Task: estimate the r2SCAN on HSE06 geometries result for Ta on Zr's site next to Y on Zr's site in monoclinic ZrO2 (space group P21/c) (charge -1, spin 1/2, about C1 symmetry, nucleus: Zr with 7 O at 2.05 to 2.28 Å, 3.43 Å from the atom with the most spin) (remark: hardly checked against measurements for such a metal; the isotropic part is numerically unsure by about 3 MHz; the isotropic part lacks core polarization; in a test radical the isotropic part was over 25% off the all-electron value).
Answer: ⁹¹Zr isotropic hyperfine coupling constant -10.2 MHz

Q: What does r2SCAN on HSE06 geometries give for C_O–Al_Hf in HfZrO4 (space group Pc) (polar orthorhombic phase, Hf and Zr in alternate (001) planes, charge 0, spin 1/2, on the O site with 2 Hf and 1 Zr at a mean 2.11 Å, about C1 symmetry, nucleus: Zr with 7 O at 2.09 to 2.26 Å, 3.15 Å from the atom with the most spin) (remark: the isotropic part is numerically unsure by about 3 MHz; the isotropic part lacks core polarization; in a test radical the isotropic part was over 25% off the all-electron value)?
A: The ⁹¹Zr isotropic hyperfine coupling constant is -12.2 MHz.